We ran r2SCAN on ordered Mg0.5Zn0.5O (space group Cm, monoclinic) and found that its volume is 11.8 A^3/atom.